DFT results

Task: estimate the DFT-r2SCAN result for trigonal W₂Cu in P3̄m1, #164.
Answer: ΔH_f 0.34 eV atom⁻¹

Experiment gives SrO (Fm-3m) a formation enthalpy of -141.2 kcal/mol.
Q: What does r2SCAN+D3(BJ) give for rock-salt strontium monoxide in Fm3̄m, #225?
A: The ΔH_f is -3.05 eV atom⁻¹.

Q: What does DFT-HSE06 give for monoclinic ZnSi in P2₁/m, #11 (remark: doubtful: it includes the strain energy of another functional's geometry)?
A: The ΔH_f is 0.24 eV atom⁻¹.

Q: What does PET-MAD-S 1.6 (machine-learned potential) give for monoclinic BaLaI₅ in C2/c, #15?
A: The ΔH_f is -2.06 eV atom⁻¹.